amorphous In-Ga-Zn oxide (In:Ga:Zn = 3:2:1), metal with a share of the trapped electrons at an O vacancy (charge 0) by HSE06 on r²SCAN geometries (remark: such values missed their lab check, which had only other elements; a learned potential made the glass; some sites may ionize in a larger cell; some sites aren't minima in HSE06) -> mean absolute nuclear quadrupole coupling constant C_Q of indium-115 across 9 sites where that atom is indium 264 MHz, minimum magnitude of the ¹¹⁵In quadrupolar coupling constant C_Q over 9 In sites 157 MHz, unsigned quadrupolar coupling C_Q of the ¹¹⁵In nucleus, greatest value among 9 sites where the species is In 372 MHz, site-to-site variation in the absolute ¹¹⁵In quadrupole coupling constant C_Q (1σ, 9 indium sites) 79 MHz
clean TiN(100), surface Ti atom (bonded to 5 N, and to F of the adsorbate; 0.2 Å above the adsorbate-free surface's top heavy atom; one of 3 alike) beside reacted ClF3 (split into Cl (on Ti) and 3 × F (on Ti)), surface coverage 0.86 nm⁻² by r²SCAN ΔSCF on r²SCAN+rVV10 geometries (remark: its lab check passed, but had no case like this; its calibration, in a metal, may not carry over; other products may be lower) -> BE(Ti 2p3/2) relative to the Fermi edge with single-line experimental calibration 455.74 eV
tetragonal P42/nmc ZrO2 co-doped with Gd on 12.5% of cation sites and F on 6.25% of anion sites, 0 GPa, Zr28Gd4O60F4 quasirandom supercell, single configuration by r²SCAN (remark: not checked against measurements; the tetragonal cell is distorted, and is tetragonal only on average) -> shortest lattice parameter of the pseudocubic cell 5.152 Å, intermediate pseudo-cubic cell parameter 5.152 Å, longest pseudocubic axis 5.261 Å
alpha-quartz SiO2 (P3221), C on O's site next to P on Si's site, charge +1, spin 1, about C1 symmetry, nucleus: O with 2 Si at 1.60 to 1.62 Å, 2.79 Å from the atom with the most spin by HSE06 -> oxygen-17 hyperfine interaction tensor eigenvalue closest to zero 0.61 MHz, ¹⁷O HFC principal value Aii (second largest in magnitude) 1.57 MHz, ¹⁷O principal hyperfine coupling constant (largest in magnitude) -5.22 MHz, core-polarization contribution to the ¹⁷O isotropic hyperfine coupling constant 1.87 MHz
gaseous GaMe2(OMe2), name: (dimethyl ether)dimethylgallium by ωB97M-V//ωB97X-D3(BJ) (remark: not checked against measurements) -> AEA to a weakly bound anionic complex of fragments 0.77 eV
reaction Mo(CH2CHCH2)Cp(CO)2(g) + 18 N2O(g) → Mo(s) + 10 CO2(g) + 5 H2(g) + 18 N2(g) by optB88-vdW//rev-vdW-DF2 (remark: this method missed its lab check, putting depositions too far uphill) -> ΔEel for the reaction -42.95 eV, Gibbs free energy change at 200 °C for gaseous reactants and products each at 1 bar -53.83 eV, Gibbs free energy change at 300 °C for gaseous reactants and products each at 1 bar -55.76 eV, Gibbs free energy change at 400 °C for gaseous reactants and products each at 1 bar -57.72 eV
defect complex of an oxygen vacancy and an added nitrogen atom near the a-Al2O3/a-SiO2 heterointerface, at a depth of 1.2 Å in amorphous Al2O3 from interface 1 by HSE06 (remark: one site in one model; not checked against measurements) -> Eb(N) at constant q = 0 (vs. free N atom, Eb > 0 means bound) 6.20 eV, N binding energy with EF at the conduction band edge of a-Al2O3 (free-atom reference, positive = bound) 9.35 eV
the gas-phase dissociative electron attachment e⁻ + WFCl3 → WFCl2⁻ + Cl by CCSD(T)//ωB97X-D3(BJ) (remark: not checked against measurements; a ground state's spin is unsure) -> minimum energy thermochemically required for the reaction at 0 K 2.18 eV
amorphous In-Ga-Zn-O (In:Ga:Zn = 1:1:2), O atom (of those within 4 Å) whose 1s level changes most at an O vacancy (charge 0) by LAK with a full core hole on r²SCAN geometries (remark: such values missed their lab check; a learned potential made the glass; some sites may ionize in a larger cell; some sites aren't minima in HSE06; some sites include a lasting rearrangement of the glass) -> centroid energy Ec of the O K-edge X-ray absorption spectrum (integration window 528–548 eV, 1 eV broadening, measured ZnO peak as energy calibrant, largest value for 16 sites) 538.80 eV, 1σ spread of the O K-edge absorption centroid over 16 sites 0.21 eV, mean shift of the O K-edge absorption onset relative to the same atom in the defect-free structure (16 sites) -0.13 eV, O K-edge absorption onset shift relative to the same atom without the defect, minimum over 16 sites -0.78 eV, O K-edge absorption onset shift relative to the same atom without the defect, maximum over 16 sites 0.71 eV, SD (1σ) of the shift in O K-edge XANES onset energy over 16 sites 0.44 eV
clean RuAl(110), surface Al atom (bonded to 6 Ru and 4 Al, and to I and Hf of the adsorbate; 0.1 Å below the adsorbate-free surface's top heavy atom; one of 2 alike) beside intact adsorbed HfI4, surface coverage 1.00 nm⁻² by PBEsol ΔSCF on r²SCAN+rVV10 geometries (remark: its lab check passed, but had no case like this; partly dissociated, with a bond stretched by over 18%) -> binding energy offset of the aluminum 2p3/2 photoemission peak from the substrate's own peak 0.42 eV
surface-bound Al(CH3)I on aluminum-terminated Al3Ti(110) by rev-vdW-DF2 -> shortest Al–Ti bond length between adsorbate and surface 2.68 Å, shortest aluminum-aluminum bond from adsorbate to surface 2.84 Å, shortest I–Al bond length between adsorbate and surface 2.78 Å, aluminum–carbon bond length in the adsorbate 1.98 Å, carbon–hydrogen bond length in the adsorbate 1.10 Å, aluminum–iodine bond length in the adsorbate 2.85 Å
sapphire (alumina), F dopant on an O site (F_O), 1×10²⁰ cm⁻³ defects in the -1 charge state, F displaced on relaxation into an interstitial–vacancy-like pair, without phonon–carrier scattering by r²SCAN + T-matrix and Boltzmann transport (remark: this method missed its lab check on dopants that give free carriers) -> ⟨τph-def⁻¹⟩ at 2 THz (mass difference only) 0.00084 ns⁻¹, ⟨τph-def⁻¹⟩ at 3 THz (mass difference only) 0.0043 ns⁻¹, ⟨τph-def⁻¹⟩ at 4 THz (mass difference only) 0.014 ns⁻¹, ⟨τph-def⁻¹⟩ at 6 THz (mass difference only) 0.080 ns⁻¹, ⟨τph-def⁻¹⟩ at 8 THz (mass difference only) 0.22 ns⁻¹, ⟨τph-def⁻¹⟩ at 12 THz (mass difference only) 5.8 ns⁻¹
amorphous In-Ga-Zn oxide (In:Ga:Zn = 2:1:1), O atom (neighbours Ga at 2.01 Å (which has 5 O), In at 2.03 Å (4 O), In at 2.27 Å (5 O), In at 2.27 Å (5 O); 2.59 Å from the defect) at an O vacancy (charge 0; the missing O was bonded to 4 In; nearest metals In at 1.7 Å, In at 1.9 Å, In at 2.4 Å, In at 2.7 Å and In at 3.6 Å), 1 eV broadening, energy scale calibrated to ZnO's measured peak by r²SCAN with half a core hole (remark: such values missed their lab check; a learned potential made the glass) -> O K-edge absorption onset at a cross section of 0.25 Mb 531.20 eV, O K-edge XAS centroid (528–548 eV) 538.42 eV, E_peak (O K-edge XAS, peak 1 of 3) 532.5 eV, energy of the 2nd of 3 maxima in the oxygen K-edge X-ray absorption spectrum 535.0 eV, O K-edge XANES peak position (peak 3 of 3) 538.6 eV
splitting of an adsorbed N2 molecule into 2 N adatoms on F-precovered Ru(0001), F coverage 11.8 nm⁻², simulation cell of 1.02 nm² in the surface plane by RPBE//rev-vdW-DF2 (remark: the reactant is unbound in this method, so this means little) -> ETS − EIS, with the adsorbed reactant as initial state 4.16 eV
gaseous TaOBr⁻, anion of: bromooxotantalum by ωB97M-V//ωB97X-D3(BJ) -> spin degeneracy of the electronic ground state 2
RuCl2(CO)* dissociation to RuCl(CO)* + Cl* over the Ru/Si-terminated CsCl-type RuSi(110) slab by harmonic transition-state theory on RPBE//rev-vdW-DF2 (remark: the saddle has no imaginary mode on a rigid slab) -> log10 k_fwd (s⁻¹) at 200 °C 10.2, log10 k_fwd (s⁻¹) at 300 °C 10.7, log10 k_fwd (s⁻¹) at 400 °C 11.1, log10 of the backward rate constant in site⁻¹ s⁻¹ at 300 °C and unit coverages 10.8
amorphous InGaZnO4 of low density (4.75 g/cm³), O atom (neighbours Ga at 1.86 Å (which has 4 O), Zn at 1.99 Å (4 O), In at 2.13 Å (5 O); 1.7 Å from the defect) at an O vacancy (charge +2; the missing O was bonded to 1 In, 1 Ga and 1 Zn; nearest metals Zn at 2.0 Å, In at 2.3 Å, Ga at 2.9 Å, Zn at 3.2 Å and Ga at 3.3 Å) by LAK on r²SCAN geometries (remark: such values missed their lab check; a learned potential made the glass) -> ¹⁷O NMR quadrupolar coupling parameter C_Q 5.29 MHz, asymmetry ηQ of the quadrupole coupling tensor 0.47
bare W(110), reaction MoF6 → MoF5* + F* (dissociative adsorption), 1.13 nm² cell by r²SCAN+rVV10 (remark: other bonds change too) -> change in zero-point energy from the separated reactants to the product -0.04 eV
wurtzite BeO (P63mc), vacancy on O's site, charge +2, no free-carrier scattering, 1e20 defects/cm³, 300 K, relaxation-time approximation by PBEsol (partly with r²SCAN force constants) + T-matrix and Boltzmann transport (remark: the same calculation in r2SCAN missed its lab check on dopants that give free carriers; the defect's scattering is probably a little low; a lower structure may have been missed; this charge state may not be the stable one) -> phonon frequency at 50% thermal conductivity accumulation 6.3 THz, phonon mean free path ℓ at which the normalised accumulated κ is 50% 73 nm
amorphous Si3N4 with 4.3 NH2 and 4.3 NH per nm², reaction [CHO2]* + Ru(EtCp)2 → EtCp* + [CHO2]Ru(EtCp) (Ru(EtCp)2 = bis(ethylcyclopentadienyl)ruthenium) at a full inhibitor layer of HCOOH (bound by HCOOH + NH2* → CHO2* + NH3; 4.3 per nm²), less one molecule per cell,, 1.16 nm² cell, gas at 10 Pa by transition-state theory on HSE06-D3(BJ)//r²SCAN+rVV10 (remark: not checked against measurements; a higher saddle may lie on the way; crowded by its periodic images; from a constrained structure, not a true saddle; its edge-sharing tetrahedra may be unusually reactive; one patch of a glass that a learned potential made; the slab has a lower form; with estimated vibrations) -> log10 of the net rate per site in s⁻¹ at 150 °C, ignoring competing reactions -41.2, log10 of the net rate per site in s⁻¹ at 250 °C, ignoring competing reactions -33.6, log10 of the net rate per site in s⁻¹ at 350 °C, ignoring competing reactions -28.4
a free-standing (111) film of 5 cation layers cut from cubic P-43m ZrO2, with 1 HF taken up on each face per 45 Å² cell by r²SCAN+rVV10 (remark: not checked against measurements; the film left that phase as it relaxed, and what it became depends on the search) -> surface excess stress per side of the slab, parallel to the 7.22 Å cell axis (negative if compressive) 2.49 N/m, surface excess stress per side of the slab, at right angles to the 7.22 Å cell axis (negative if compressive) 2.01 N/m, magnitude of the excess shear stress per face along the 7.22 Å cell edge 0.05 N/m
SiH2CH2CHCH2 on the Si-terminated PtSi(011) surface (axes b < a < c) by RPBE//rev-vdW-DF2 (remark: the same calculation in rev-vdW-DF2 missed its lab check) -> formation energy w.r.t. CH4(g) + SiH4(g) + H2(g) 2.38 eV
4H-silicon carbide, interstitial Ir atom (Ir_i), total magnetic moment 0 μB for q = +3 and 1 μB for q = +2 by HISS (remark: one charge is never the lowest (negative U); from an extrapolated curve; such barriers missed their lab check, and real ones can be far lower) -> classical electron capture barrier at charge +3 from the configuration coordinate diagram 2.47 eV
Ti-N bond breaking by aqueous HCl etchant on surface-oxidized Ti nitride (surface cluster model Ti(OH)3-NH2), reactants plus 3 explicit H2O, preformed etchant complex conc. 1 M, incoming group attaches to the metal first by r²SCAN-D4/SMD//B3LYP-D4 (remark: this method missed its lab check; includes the metal's uptake of water; the metal may hold too few waters) -> free energy of the product complex with respect to the isolated reactants at 25 °C -48.1 kJ/mol
bare GaN(10-10) surface, reaction H2O(g) → OH* + H* (dissociative adsorption; OH goes to the Ga atom and H to the N atom) at two bonded surface atoms (bare Ga and bare N), 1.32 nm² slab cell by ωB97M-V//r²SCAN+rVV10 (remark: not checked against measurements) -> product energy referenced to the separated reactants -2.53 eV
gas-phase ion-pair formation e⁻ + CoCp(N2) → CoCp⁻ + N2⁺ + e⁻ by PBE0-D3(BJ)//ωB97X-D3(BJ) (remark: not checked against measurements; a structure keeps a stray imaginary mode) -> minimum energy thermochemically required for the reaction at 0 K 16.08 eV
otherwise H-covered Ge(110), reaction SiHCl3(g) → SiHCl2* + Cl* (dissociative adsorption) at two bonded surface atoms (bare Ge and bare Ge), 1.36 nm² cell by r²SCAN+rVV10 -> d(Si–Ge) at the TS (bond formed) 2.78 Å, d(Cl–Ge) at the TS (bond formed) 2.53 Å, d(Si–Cl) at the TS (bond cleaved) 2.23 Å, lower bound on the imaginary frequency of the transition state 74 1/cm
gas-phase reaction S(NMe2)2 → SH(NMe2) + MeN=CH2 by CCSD(T)//PBE0-D3(BJ) (remark: not checked against measurements) -> reaction enthalpy at 298 K 53.8 kJ/mol
C2H4/Si(111):CH3, with each top-layer Si bonded to a single CH3, coverage 0.87 per nm², reacted: C3H7 (with CH3 from the surface, on Si) by HSE06-D3//r²SCAN+rVV10 (remark: not checked against measurements; other products may be lower) -> reaction energy for chemisorption from the gas, with reaction at the surface (negative = exothermic) -1.01 eV
amorphous In-Ga-Zn oxide (In:Ga:Zn = 5:1:6), Zn atom (bonded to 4 O; 2.41 Å from the defect) at an O vacancy (charge +2; the missing O was bonded to 1 In, 1 Ga and 1 Zn; nearest metals Zn at 2.4 Å, Ga at 2.7 Å, In at 2.8 Å, Zn at 3.2 Å and Zn at 3.3 Å) by r²SCAN (remark: not checked against measurements; a learned potential made the glass; without the cell's charged background, about 0.2 eV higher per unit of positive charge; with the core hole its sign may differ) -> initial-state zinc 1s core-electron binding energy minus its mean value in the film without defects -0.05 eV, initial-state zinc 1s core-electron binding energy minus that of the same atom without the defect -0.01 eV
gaseous SeH(CF3), name: hydrido(trifluoromethyl)selenium by ωB97M-V//ωB97X-D3(BJ) -> Se 4p weight in the hole orbital created by vertical ionization 95 %, √⟨r²⟩ of the orbital emptied upon vertical ionization 1.4 Å
gas-phase dissociation SiH3(SMe) → SiH2(SMe) + H by PBE0-D3(BJ)//ωB97X-D3(BJ) (remark: not checked against measurements) -> BDE at 0 K 3.59 eV